{"compound": "KBa₂SbO₅", "space_group": "Immm", "method": "DFT (PBEsol)", "bulk elastic modulus [GPa]": 82}
{"compound": "TiTa₅Pt₂", "space_group": "P-4m2", "method": "DFT (PBEsol)", "bulk elastic modulus [GPa]": 235}
{"compound": "Rb₃KH₄", "space_group": "Cmmm", "method": "PET-OMat-S (machine-learned potential)", "bulk elastic modulus [GPa]": 11}
{"compound": "Ta₁₀PdPt", "space_group": "C2/m", "method": "PET-OMAD-S (machine-learned potential)", "bulk elastic modulus [GPa]": 200}
{"compound": "LiK2AgO2", "space_group": "I4/mmm", "method": "PET-OMat-S (machine-learned potential)", "bulk elastic modulus [GPa]": 32}
{"compound": "TaMo", "space_group": "Fd-3m", "method": "DFT (PBEsol)", "bulk elastic modulus [GPa]": 245}
{"compound": "Ba2RuRhPb2", "space_group": "P-4m2", "method": "BEEF-vdW", "bulk elastic modulus [GPa]": 32}
{"compound": "Mo₆ZnSi", "space_group": "Pm-3", "method": "DFT (PBEsol)", "bulk elastic modulus [GPa]": 256}